{"compound": "Bi2O2S", "space_group": "Pnnm", "method": "PBEsol", "theoretical E_g [eV]": 0.8}
{"compound": "(10-10)-oriented AgSnCl3 surface", "space_group": "R-3", "system": "film 4.1 angstroms in thickness", "method": "HSE12", "theoretical E_g [eV]": 4.5}
{"compound": "LaFe2C2", "space_group": "Fddd", "method": "r2SCAN", "theoretical E_g [eV]": 0.0}
{"compound": "(1 1 0)-oriented cadmium polonide surface", "space_group": "F-43m", "system": "film 14.2 angstroms in thickness", "method": "N12-SX", "theoretical E_g [eV]": 1.0}
{"compound": "NiGaF6", "space_group": "R-3", "system": "(10-10) surface, 5.6 Å film", "method": "HSE06", "theoretical E_g [eV]": 3.2}
{"compound": "(1 0 0)-oriented RbBaBr3 surface", "space_group": "Pmmn", "system": "film 12.2 angstroms in thickness", "method": "HSE06", "theoretical E_g [eV]": 5.0}
{"compound": "Li2YO6I", "space_group": "R-3", "method": "HISS", "theoretical E_g [eV]": 6.1}
{"compound": "Ba2IrO3", "space_group": "Immm", "system": "(010) surface, 6.0 Å film", "method": "r²SCAN+D3(BJ)", "theoretical E_g [eV]": 0.0}
{"compound": "(0 1 0)-oriented In4GaPSb4 surface", "space_group": "Cm", "system": "film 8.9 angstroms in thickness", "method": "HSE06", "theoretical E_g [eV]": 1.4}
{"compound": "Rh4Cu3Ag2", "space_group": "Imm2", "method": "r²SCAN+rVV10", "theoretical E_g [eV]": 0.0}
{"compound": "Sr2TaNbN2O4", "space_group": "I4", "method": "HSE06", "theoretical E_g [eV]": 2.8}
{"compound": "(11-20)-oriented Ag2Cu5 surface", "space_group": "R-3m", "system": "film 6.7 angstroms in thickness", "method": "HSE06", "theoretical E_g [eV]": 0.0}